First-principles data

At the LAK on r²SCAN geometries level, a Ga atom (bonded to 4 O; 3.79 Å from the defect) at an O vacancy holding two H (charge 0; as two H on metals; the missing O was bonded to 1 In, 1 Ga and 1 Zn; nearest metals Ga at 1.9 Å, Zn at 2.3 Å, In at 2.5 Å, Ga at 2.8 Å and Ga at 3.1 Å) in amorphous InGaZnO4 (remark: such values missed their lab check; a learned potential made the glass; includes a lasting rearrangement of the glass) shows a quadrupole interaction constant C_Q of the ⁷¹Ga nucleus of 31.3 MHz.